At the r²SCAN level, NiAs-type PtSb (P63/mmc) shows a total magnetic moment per atom of 0.00 Bohr magnetons per atom.

According to r²SCAN, BaYCuTe3 (Cmcm) has a total magnetic moment per atom of 0.00 Bohr magnetons per atom.

At the HSE06, as a correction to r2SCAN+rVV10 level, a (10-1)-oriented ScV3O9 surface (C2/c) (remark: a learned potential puts a cut that couldn't be used 0.11 J/m² lower) shows an IP (HSE06) of 10.29 eV and a HSE06 electron affinity of the most stable surface of 6.18 eV.

According to r2SCAN+rVV10, ordered Hg0.5Cd0.5Se0.5S0.5 (Cc) has an enthalpy of formation of -0.48 eV/atom.

At the OFR2 level, Mg4Cu (I4/m) shows a volume magnetization μ0M of 0.00 T and an absolute spin polarisation at the Fermi level of 0.00 %.

According to r²SCAN, a (114)-oriented LiY4Zn3 surface (I4/mmm) has a surface formation energy of 1.10 J/m².

According to r²SCAN, a (02-21)-oriented Nb4Re surface (R-3m) has a surface formation energy of 2.90 J/m².

According to the study of adsorption in BEEF-vdW (on RPBE's structures), the (001) surface of Zr2WSi2 (P4/mbm) (slab: large) has a σ_BEEF-vdW(ΔE_ads(H)) of 0.10 eV.